Calculated properties

The etch step (*N)2(*NH)SiCl + HF(g) + H2O(g) → (*N)2(*NH)SiF + HCl(g) + H2O(g) (HF replacing Cl, with H2O as the proton's relay) on (0001)-oriented β-Si3N4 capped with Cl and NH at respective areal densities of 6.0 and 6.0 per nm² (computational cell spanning 1.50 nm² in the surface plane) was studied in transition-state theory on HSE06-D3(BJ)//r²SCAN+rVV10 with a CCSD(T) cluster correction (remark: r2SCAN+rVV10 missed its lab check on barriers), where its decadic logarithm of the barrier-crossing rate constant in s⁻¹ from the adsorbed state at 25 °C equals -15.3, its decadic logarithm of the barrier-crossing rate constant in s⁻¹ from the adsorbed state at 250 °C equals -4.1 and its decadic logarithm of the barrier-crossing rate constant in s⁻¹ from the adsorbed state at 600 °C equals 1.7.